Calculated properties

According to optB88-vdW, Ti_Mg (site 2 of 2) in beta-magnesium molybdate (1 in 4) has a total spin moment per cell of 2 μ_B and a maximum spin magnetic moment on a single atom of 0.758 μ_B.
At the hybrid DFT (HSE06) level, SrReSi (P4/nmm) shows a computed band gap of 0.0 eV.
According to DFT (PBEsol), a (11-20) film of CuFeSb (about 8 Å thick) has an E_vac − EF of 4.5 eV.
According to hybrid DFT (HSE06), ordered In₀.₂Al₀.₈N (I-4) has an a-axis length of 7.072 angstrom, a cell length c of 4.494 angstrom, a crystal density of 4.326 g/cm^3, an average nearest-neighbor distance ⟨dNN⟩ of 1.914 angstrom and a smallest interatomic separation of 1.887 angstrom.
At the rev-vdW-DF2 level, Ba₃Sc₄O₉ (R-3m) shows a computed maximum gap around the Fermi energy of 3.448 eV and a computed E_gap (HOMO-LUMO) of 3.448 eV.
At the DFT (PBEsol) level, a (100)-oriented surface of ordered GeS₀.₅Te₀.₅ (P2₁/m) (11.5 Å film) shows an ionization potential (IP) of 4.4 eV.
At the DFT (r2SCAN) level, a (101)-cut slab of LaYAu₄ (about 10 Å thick) shows an E_vac − EF of 4.3 eV.
According to hybrid DFT (HSE06), V_Mg⁰ in K₂MgSnTe₄ (I-42m) (32-atom cell, from the pure elements) (remark: doubtful: it includes the strain energy of another functional's geometry) has a defect formation energy of 4.0 eV.
According to HSE06@PBE, ordered Sn₀.₇₅Ge₀.₂₅O₂ (Pmmm) has a computed maximum gap around the Fermi energy of 2.612 eV and a computed E_gap (HOMO-LUMO) of 2.612 eV.
At the SevenNet-0 (machine-learned potential) level, a (010)-oriented surface of CuCd₂GaS₄ (Cm) (5.8 Å film) shows a γ_surf of 0.3 J/m2.
According to DFT (r2SCAN), a sheet of GeSe has a computed maximum gap around the Fermi energy of 2.618 eV and a computed E_gap (HOMO-LUMO) of 2.618 eV.
At the PET-OMat-S (machine-learned potential) level, Ga_Co (next to 12 Co) in Co₇Al (Fm-3m) (1 in 28) shows an energy of substitution of -0.6 eV.
According to DFT (PBEsol), Cu_Ti in pseudobrookite magnesium dititanate (8.33% Cu) has a total spin moment per cell of 1 μ_B and a maximum spin magnetic moment on a single atom of 0.404 μ_B.
According to DFT (LDA), Seᵢ⁰ in Ca₈N₄Se (I-4m2) (26-atom cell, from the pure elements) (remark: doubtful: it includes the strain energy of another functional's geometry) has a defect formation energy of -3.7 eV.
According to DFT (PBEsol), K4Ba4Hg4BiSb3 (P-43m) has an E_f of -0.7 eV/atom.
According to DFT (r2SCAN), the (11-20) surface of AgInSe2 (P3m1) (8.6 Å film) has an E_vac − E_CBM of 4.6 eV.